First-principles data

crystal & symmetry & system & functional & remark & result \\
\hline
monoclinic potassium sodium niobate & Pm & under biaxial strain of -0.75% in the (001) plane & r²SCAN & doubtful: two programs disagree under PBEsol & shortest Na–X distance (X in the first shell) 2.475 angstrom; longest Na bond length in the first coordination shell 3.202 angstrom \\
monoclinic Al$_2$NaS$_3$I & Cm & - & r²SCAN & - & shortest Na–X distance (X in the first shell) 2.736 angstrom; longest Na bond length in the first coordination shell 2.785 angstrom \\
double perovskite TaLa$_2$NaO$_6$ & - & - & r²SCAN & - & shortest Na–X distance (X in the first shell) 2.326 angstrom; longest Na bond length in the first coordination shell 2.368 angstrom \\
Na2CuAg3Cl6 & C2 & -3.6% biaxial strain in the (100) plane, other dimensions held & PBEsol & doubtful & shortest Na–X distance (X in the first shell) 2.655 angstrom \\
monoclinic BiYNa$_2$Te$_4$ & P2/m & - & r²SCAN & - & shortest Na–X distance (X in the first shell) 3.238 angstrom; longest Na bond length in the first coordination shell 3.278 angstrom \\